Y2AsPS8 in I-4m2 | PBEsol | computed band gap Eg: 0.20 eV